Computed values

formula; symmetry; system; theory; remark; E_surf [J m-2]
FeNi2; Immm, #71; (013) surface; DFT-r2SCAN; -; 2.21
Tl3GdBr6; C2, #5; (021) surface; r2SCAN+rVV10; -; 0.19
TcNi2; Immm, #71; (013) surface, spin polarization neglected; DFT-r2SCAN; -; 2.64
Y3Ge2; P4/mbm, #127; (201) surface; DFT-r2SCAN; -; 1.21
indium vanadate (InVO4); I-4, #82; (100) surface; r2SCAN+rVV10; -; 0.34
Hf3P; P42/n, #86; (210) surface; DFT-r2SCAN; -; 2.14
Hf3SnO8; P2, #3; (021) surface; DFT-r2SCAN; -; 1.61
AuSiP; R3m, #160; (10-11) surface; DFT-r2SCAN; may be polar; 1.14
Cu3Nb2O8; P-1, #2; (010) surface; r2SCAN+rVV10; -; 1.09
La3BiO7; Cmcm, #63; (110) surface; DFT-r2SCAN; may be polar; 1.02
RuIr2Si2; P-6m2, #187; (21-31) surface; DFT-r2SCAN; perhaps lowered by a distortion; 1.28
Ni7Ge; Fm-3m, #225; (100) surface; DFT-r2SCAN; -; 2.33